Simulation summary

## GaP, Zn diffusing interstitially, path: the lowest for long-range travel, charge 0
PBEsol results
remark: a rival form or path lies close; not checked against measurements
migration volume (positive if pressure raises the barrier): -1.1 Å³
strain derivative of the migration barrier for biaxial strain in the (001) plane (tensile positive), minimum over orientations: -23 meV/%
rate of change of the diffusion barrier with equibiaxial tensile strain in the (001) plane, highest value over orientations: 65 meV/%
(∂Em/∂ε)_min over orientations, uniaxial stress along [110], tension positive: -16 meV/%
max. dE_m/dε over orientations (uniaxial stress ∥ [110], tensile ε > 0): 46 meV/%

## Au, migration of the In(Au)–Vac(Au) pair, path: the lowest for long-range travel
RPBE results
remark: a rival form or path lies close; the same calculation in PBEsol missed its lab check
migration volume (positive if pressure raises the barrier): 3.3 Å³
strain derivative of the migration barrier for biaxial strain in the (111) plane (tensile positive), minimum over orientations: -15 meV/%
rate of change of the diffusion barrier with equibiaxial tensile strain in the (111) plane, highest value over orientations: -14 meV/%
(∂Em/∂ε)_min over orientations, uniaxial stress along [100], tension positive: -40 meV/%
max. dE_m/dε over orientations (uniaxial stress ∥ [100], tensile ε > 0): 19 meV/%